We ran r2SCAN with HSE06 band edges on Ar at an interstitial site in m-hafnia and found that its unpaired electrons (charge +2) is 0.00, its unpaired electrons (charge 0) is 0.00 and its unpaired electrons (charge -1) is 1.
When interstitial H in KH3Se2O8 (P21/c, #14) is calculated with r2SCAN with HSE06 band edges, the unpaired electrons (charge +1) is 0.00, the unpaired electrons (charge 0) is 1 and the unpaired electrons (charge -1) is 0.00.
We ran r2SCAN with HSE06 band edges on a F-on-O substitution in Li2Mg2(SO4)3 (Pbcn, #60) (8d site (0.06, 0.45, 0.64)) and found that its unpaired electrons (charge +1) is 0.00, its unpaired electrons (charge 0) is 1 and its unpaired electrons (charge -1) is 0.00.
When a Se-on-Al antisite defect in zinc aluminum selenide (ZnAl2Se4) (I-4, #82) (Wyckoff position 2b at (0, 0, 0.5)) is calculated with r2SCAN with HSE06 band edges (remark: further charges may be stable), the unpaired electrons (charge +1) is 0.00, the unpaired electrons (charge 0) is 1, the unpaired electrons (charge -1) is 0.00, the unpaired electrons (charge -2) is 1 and the unpaired electrons (charge -3) is 0.00.
When Ni on Sn's site in Cd2Sn2SbP3 (C2) is calculated with r2SCAN+rVV10 with HSE06 band edges, the unpaired electrons (charge 0) is 2 and the unpaired electrons (charge -1) is 3.
We ran r2SCAN with HSE06 band edges on a vanadium-on-Mg substitution in Ca4MgSi2N6 (Fddd, #70) and found that its unpaired electrons (charge +2) is 1, its unpaired electrons (charge +1) is 2, its unpaired electrons (charge 0) is 3 and its unpaired electrons (charge -1) is 4.
We ran r2SCAN with HSE06 band edges on the F vacancy in LiTiF5 (C2/c, #15) (on the 8f position with (x, y, z) = (0.03, 0.26, 0.46)) (remark: further charges may be stable; Its formation energy is below zero at every Fermi level, so either the crystal takes up this defect in bulk, or a competing phase that would limit it isn't listed) and found that its unpaired electrons (charge +1) is 0.00 and its unpaired electrons (charge 0) is 1.
When Na vacancy in Na3Tm2InSe6 (C2/m) (site 4g at 0 0.33 0) is calculated with r2SCAN+rVV10 with HSE06 band edges (remark: further charges may be stable), the unpaired electrons (charge 0) is 1 and the unpaired electrons (charge -1) is 0.00.
We ran r2SCAN with HSE06 band edges on a Li-on-Mg substitution in MgZn4S5 (P3m1, #156) (crystallographic site 1a located at 0, 0, 0) (remark: further charges may be stable) and found that its unpaired electrons (charge 0) is 1 and its unpaired electrons (charge -1) is 0.00.
When the Bi vacancy in high-temperature monoclinic bismuth phosphate is calculated with r2SCAN with HSE06 band edges, the unpaired electrons (charge +1) is 2, the unpaired electrons (charge -2) is 1 and the unpaired electrons (charge -3) is 0.00.
When a F-on-Se substitution in delta-gallium selenide (crystallographic site 2a located at 0, 0, 0.36) is calculated with r2SCAN+rVV10 with HSE06 band edges, the unpaired electrons (charge +1) is 0.00, the unpaired electrons (charge 0) is 1 and the unpaired electrons (charge -1) is 0.00.
When a Co-on-Y antisite defect in yttrium cobaltite (YCoO3) (Pnma, #62) is calculated with r2SCAN with HSE06 band edges (remark: further charges may be stable), the unpaired electrons (charge +2) is 2, the unpaired electrons (charge +1) is 5, the unpaired electrons (charge 0) is 4 and the unpaired electrons (charge -1) is 3.
We ran r2SCAN with HSE06 band edges on interstitial O in Sn3GeO8 (Immm, #71) and found that its unpaired electrons (charge +1) is 1 and its unpaired electrons (charge 0) is 0.00.
We ran r2SCAN with HSE06 band edges on interstitial O in clinopyroxene ZnSiO3 (C2/c) and found that its unpaired electrons (charge +1) is 1, its unpaired electrons (charge 0) is 0.00, its unpaired electrons (charge -1) is 1 and its unpaired electrons (charge -2) is 0.00.
We ran r2SCAN+rVV10 with HSE06 band edges on N on O's site in C19H13BrO3S (P-1) (site 2i at 0.28 0.72 0.01) and found that its unpaired electrons (charge 0) is 1 and its unpaired electrons (charge -1) is 0.00.
When a Ba-on-Rb substitution in rubidium tungstate (Rb2WO4) (C2/m, #12) (on the 4i (0.01, 0, 0.24) site) is calculated with r2SCAN with HSE06 band edges (remark: further charges may be stable), the unpaired electrons (charge +1) is 0.00 and the unpaired electrons (charge 0) is 1.